Formula; Symmetry; Theory; Remark; Enthalpy of mixing ΔH_mix from the I4/mmm end members MgPd₂Zn and MgAu₂Zn [meV/atom]
Zn₃Au₅PdMg₃; Imm2; PBEsol; doubtful: the cell and its end members may not have kept one structure; 1.831